Simulation summary

formula, space group, system, functional, remark, result
Hf3NbN4, "R-3m, no. 166", -, mBEEF, doubtful, N(E) within ~0.4 eV of EF 0.330 states/eV per atom
AgCuS6, "C2/m, no. 12", -, HSE06+D3(BJ), doubtful: it includes the strain energy of another functional's geometry, E_f -0.06 eV atom⁻¹
Rh7Pt5, "C2/m, no. 12", -, SG4, -, E_f -0.02 eV atom⁻¹
Co2PtNi2, -, "(10-11) surface slab, ca. 9 Å thick, in the ordered crystal's own setting, outermost Co sites occupied by Mn", HSE, -, N(E) within ~0.2 eV of EF 0.314 states/eV per atom; degree of spin polarisation around EF -8.51 %; maximum atom-resolved spin moment 4.208 Bohr magnetons